{"compound": "LiCa4B3N6", "space_group": "Im-3m", "system": "(100) surface", "method": "r²SCAN", "remark": "may be polar", "E_surf [J/m2]": 1.73}
{"compound": "MgK2Te2", "space_group": "Ibam", "method": "DD-r2SCANH with spin-orbit coupling", "theoretical E_gap [eV]": 4.16}
{"compound": "Zn2GaBi5", "space_group": "Cm", "method": "r2SCAN+rVV10", "theoretical density [g/cc]": 9.45, "formation energy with respect to competing phases [meV atom⁻¹]": 123, "cohesive energy [eV atom⁻¹]": 2.27, "density of states at the Fermi level [per eV per atom]": 0.38}
{"compound": "magnesium dimolybdate", "space_group": "P21/c", "system": "carbon interstitial", "method": "r²SCAN", "binding energy (BE) of one additional C atom [eV]": -2.34, "relaxation volume of one C interstitial [Å^3]": 10.2, "M_tot(host cell + one C atom) − M_tot(host cell) [μB]": 0.00}
{"compound": "Ho2SiBr2", "space_group": "R-3m", "method": "r2SCAN+D4", "formation energy from the elements [eV atom⁻¹]": -1.59}
{"compound": "TlPdAs", "space_group": "P4/nmm", "system": "(001) face, sites: 1", "method": "RPA, on RPBE's structures", "O adsorption energy (RPA) [eV]": 0.94, "OH adsorption energy (RPA) [eV]": 0.75, "RPA relative adsorption energy E_ad(O) − E_ad(OH) [eV]": 0.19}
{"compound": "epsilon-Bi2O3", "space_group": "Pccn", "system": "interstitial F", "method": "the study of a defect (r2SCAN, against HSE06's band edges)", "formation energy of the defect with the Fermi level at mid-gap, under growth conditions that favour it [eV]": 0.26, "mid-gap formation enthalpy ΔH_f of the F interstitial (Δμ_F = 0 relative to the element) [eV]": -2.93}
{"compound": "BeNb3C", "space_group": "Cmcm", "method": "r²SCAN", "theoretical density [g/cc]": 7.22, "formation energy with respect to competing phases [meV atom⁻¹]": -11, "cohesive energy [eV atom⁻¹]": 6.58, "density of states at the Fermi level [per eV per atom]": 0.46}
{"compound": "Bi2O5S", "space_group": "P1", "method": "HSE06", "net magnetic moment μ [μB/atom]": 0.00}
{"compound": "Ni2NaO4", "space_group": "P2/m", "system": "(001) face", "method": "r2SCAN+U", "remark": "may be polar", "E_surf [J/m2]": 1.28}
{"compound": "CdSr2P2", "space_group": "Cmc21", "method": "r2SCAN+rVV10", "net magnetic moment μ [μB/atom]": 0.00}
{"compound": "Bi15Sc16RhO48", "space_group": "R3", "method": "r²SCAN", "volume [Å³ per atom]": 13.6}